At the DFT-PBE level, Na2Cu2TiSe4 in Pm shows a formation energy of -0.9 eV/atom. According to DFT (r2SCAN), monoclinic AcInO4Sr in No. 12 has a density of 7.34 g/cm³, an energy above competing phases of 43 meV/atom and a cohesive energy of 5.53 eV/atom.